When NiAg2Zn5 in I4/mmm is calculated with r²SCAN, the ε″ (interband, 3 eV) is 13 and the ε″ (interband, 5 eV) is 5.1. We ran r²SCAN on Fe2GeS4 in Pnma and found that its electron band mass is 1.10 m0. We ran r²SCAN+rVV10 on HfSnSe4 in C2/m and found that its mean Bader charge on hafnium atoms is 2.11 e, its mean Bader charge on tin atoms is 1.38 e and its mean Bader charge on selenium atoms is -0.87 e. We ran r²SCAN+U on monoclinic Fe₂VO₄ (vanadium ferrite) in C2/m, No. 12 and found that its VB effective density of states at 300 K is 1.4e+20 cm^-3, its E(VB) − E(VB−1) in the spin channel of the valence-band maximum is 0.09 eV and its ΔE to VB top of opposite spin is 0.31 eV. We ran r²SCAN on monoclinic TbTm₃(PO₄)₄ in Cm, No. 8 (remark: 4f levels left out) and found that its calculated band gap is 6.9 eV. We ran r²SCAN on orthorhombic Na₂SiN₂ in Pbcn, No. 60 and found that its effective mass of electrons along the crystallographic c axis is 0.34 m0, its b-axis electron effective mass is 0.39 m0 and its me*[100] is 0.47 m0. When monoclinic RbTlCO₃ in C2/m, No. 12 is calculated with r²SCAN, the V/N is 20 Å³ per atom. When monoclinic Sr₃Th₂PaP₆ in C2/m, No. 12 is calculated with r²SCAN+rVV10, the calculated band gap is 0.0 eV. When tetragonal Y₅Pd₄Zn in P4/mmm, No. 123 is calculated with r²SCAN, the ε″ (interband, 0.5 eV) is 56, the ε″ (interband, 0.75 eV) is 22, the ε″ (interband, 1 eV) is 14, the ε″ (interband, 1.25 eV) is 14, the ε″ (interband, 1.5 eV) is 14 and the ε″ (interband, 2 eV) is 8.5. When rhombohedral K₂TlAsBr₆ in R3, No. 146 is calculated with HSE06, the calculated smallest valence-to-conduction band separation at the same k-point is 2.21 eV, the calculated SOC-corrected band gap is 1.84 eV and the calculated min. direct gap (incl. SOC) is 1.84 eV. We ran r²SCAN on V2Rh9Pd in P4/mmm and found that its compression modulus is 267 GPa. When orthorhombic LaNi₆Sn₆ in Immm, No. 71 is calculated with r²SCAN, the mean Bader charge on lanthanum atoms is 1.28 e, the mean Bader charge on nickel atoms is -0.29 e and the mean Bader charge on tin atoms is 0.08 e. We ran r²SCAN+rVV10 on orthorhombic Cs₅AsSe₄Cl₂ in Amm2, No. 38 and found that its energy spacing of the two uppermost valence bands is 0.03 eV. We ran r²SCAN on NbFeGe in P-62m and found that its number of electrons in occupied 4d states per Nb atom is 4.4, its centre of gravity of the occupied Nb 4d states with respect to the Fermi energy is -2.82 eV, its number of electrons in occupied 3d states per Fe atom is 6.8, its centre of gravity of the occupied Fe 3d states with respect to the Fermi energy is -2.80 eV, its number of electrons in occupied 4s states per Ge atom is 1.3 and its centre of gravity of the occupied Ge 4s states with respect to the Fermi energy is -10.10 eV. We ran r²SCAN on tetragonal La₂Rh₄GaGe₃ in P-4m2, No. 115 and found that its V/N is 19 Å³ per atom. We ran r²SCAN+rVV10 on monoclinic MgGeF₆·6H₂O in P2₁/c, No. 14 and found that its electric field gradient Vzz at Mg is 0.141 ×10²¹ V/m², its η of the EFG at Mg is 0.46, its magnitude of CQ(Mg) is 0.680 MHz, its highest nuclear quadrupole resonance frequency of magnesium is 0.196 MHz, its electric field gradient Vzz at Ge is -0.32 ×10²¹ V/m² and its η of the EFG at Ge is 0.97. When tetragonal Ti₄Sb₂N in I4/mmm, No. 139 is calculated with r²SCAN, the V/N is 17 Å³ per atom. We ran r²SCAN on monoclinic HfZr₂Ni₄P₄ in Pm, No. 6 and found that its CIE L* is 76, its CIE a* is -2, its CIELAB b* (+ yellow, − blue) is 3 and its C* (CIELAB color) is 4. We ran r²SCAN on cubic U₄Re₇Si₆ in Im-3m, No. 229 and found that its plasma energy is 2.31 eV, its rms band velocity at the Fermi level is 2.64 ×10⁵ m/s, its bulk resistivity × electron mean free path is 29.5 ×10⁻¹⁶ Ω m² and its transport spin polarisation is -51 %. We ran r²SCAN on CaNiZn in C2/m and found that its compression modulus is 55 GPa. We ran r²SCAN+rVV10 on K4(Se2)(SeH)2 in C2/m and found that its mean Bader basin volume V_Bader of K is 22.5 Å3, its mean Bader basin volume V_Bader of H is 8.2 Å3 and its mean Bader basin volume V_Bader of Se is 42.3 Å3. When Rb4Pd3Br10 in I4/mmm is calculated with r²SCAN+rVV10, the electronic density of states at the Fermi level N(EF) is 0.18 per eV per atom. We ran r²SCAN on orthorhombic Y₁₂Ni₅In in Immm, No. 71 and found that its Ni–Ni nearest-neighbor distance is 2.43 Å, its Y–Ni nearest-neighbor distance is 2.67 Å and its Y–In nearest-neighbor distance is 3.36 Å. When monoclinic Zr₂PtGa₂ in C2/m, No. 12 is calculated with r²SCAN, the calculated band gap is 0.0 eV.